Calculated properties

With ωB97X-D3(BJ), we obtain for gaseous SeMe(SH)⁻ (doublet, anion of: methyl(sulfanyl)selenium) a Se–C interatomic distance of 1.951 Å, a Se–S interatomic distance of 2.823 Å and a C–Se–S interatomic angle of 88 degrees.
Calculations on gaseous SeMe(OEt) with PBE0-D3(BJ) yield a Se-C bond distance, center to ligand of 1.934 Å, a Se-O bond distance, center to ligand of 1.796 Å, an IAO atomic charge at the Se centre of 0.41 e and a net Bader charge on the Se center of 0.57 e.
With ωB97X-D3(BJ), we obtain for gaseous Se(iPr)Cl (name: chloro(isopropyl)selenium) a center-to-ligand Se-C separation of 1.951 Å, a Se–Cl interatomic distance of 2.160 Å and a C–Se–Cl interatomic angle of 98 degrees.
With ωB97X-D3(BJ), we obtain for gaseous Se(iPr)Cl⁺ (doublet, cation of: chloro(isopropyl)selenium) a center-to-ligand Se-C separation of 1.954 Å, a Se–Cl interatomic distance of 2.068 Å and a C–Se–Cl interatomic angle of 101 degrees.
With ωB97X-D3(BJ), we obtain for gaseous Se(CF3)Cl (name: chloro(trifluoromethyl)selenium) a Se–C interatomic distance of 1.959 Å, a Se–Cl interatomic distance of 2.140 Å and a C–Se–Cl interatomic angle of 96 degrees.